{"formula": "cassiterite (SnO2)", "case": "substitutional Al on the Sn site, charge +1, spin 1, about C1 symmetry, nucleus: Al with 6 O at 1.84 to 2.10 Å, part of the defect, 2.09 Å from the atom with the most spin", "xc": "HSE06", "remark": "the isotropic part lacks core polarization", "isotropic ²⁷Al HFCC [MHz]": -12.7, "²⁷Al dipolar hyperfine coupling b (A∥ = a_iso + 2b) [MHz]": -0.47}
{"formula": "α-Al2O3", "sg": "R-3c", "case": "substitutional Mg on the Al site, charge 0, spin 1/2, about C1 symmetry, nucleus: Al with 6 O at 1.83 to 2.05 Å, 2.05 Å from the atom with the most spin", "xc": "DD-PBE0 on HSE06 geometries", "remark": "the isotropic part lacks core polarization", "isotropic ²⁷Al HFCC [MHz]": -9.17, "²⁷Al dipolar hyperfine coupling b (A∥ = a_iso + 2b) [MHz]": 0.93}
{"formula": "AlN", "case": "Al vacancy adjacent to the H interstitial, charge 0, spin 1, about Cs symmetry, nucleus: Al with 4 N at 1.84 to 1.92 Å, 4.55 Å from the atom with the most spin", "xc": "DD-PBE0 on HSE06 geometries", "remark": "the isotropic part lacks core polarization", "isotropic ²⁷Al HFCC [MHz]": -4.18, "²⁷Al dipolar hyperfine coupling b (A∥ = a_iso + 2b) [MHz]": 0.51}
{"formula": "low quartz (SiO2)", "case": "substitutional Al on the Si site adjacent to the H interstitial, charge +1, spin 1/2, about C1 symmetry, nucleus: Al with 4 O at 1.66 to 1.83 Å, part of the defect, 1.76 Å from the atom with the most spin", "xc": "r²SCAN on HSE06 geometries", "remark": "HSE06, which gave the structure, may spread the hole too far; the isotropic part lacks core polarization", "isotropic ²⁷Al HFCC [MHz]": -26.8, "²⁷Al dipolar hyperfine coupling b (A∥ = a_iso + 2b) [MHz]": 0.60}
{"formula": "baddeleyite-type HfO2", "case": "substitutional Al on the Hf site adjacent to substitutional N on the O site, charge +3, spin 1/2, on the O site with 3 Hf at a mean 2.08 Å, about C1 symmetry, nucleus: Al with 4 O at 1.81 to 1.89 Å and 1 N at 1.92 Å, part of the defect, 1.92 Å from the atom with the most spin", "xc": "HSE06", "remark": "the isotropic part lacks core polarization", "isotropic ²⁷Al HFCC [MHz]": 16.9, "²⁷Al dipolar hyperfine coupling b (A∥ = a_iso + 2b) [MHz]": 4.00}